Simulation summary

Ge dangling bond (backed by two Ge and one Si) with added OH near the interface of SiO2 on relaxed Si0.25Ge0.75(001), 0.5 Å into the Si0.25Ge0.75 from interface 2; HSE06 (remark: one site in one model; a metastable level; a lower structure may be missing; the passivant doesn't stay bonded at the defect; the defect moves or rebonds away from this site; its rebonding leaves an atom further out short of a bond; its depth differs with its charge; this method missed its lab check); Et − Ev (-1/-2), Si0.25Ge0.75: 0.71 eV